DFT results

PBE run on LiNO3 [R-3c] (remark: doubtful) finished: hole mass (harmonic mean over directions) = 3.851 m_e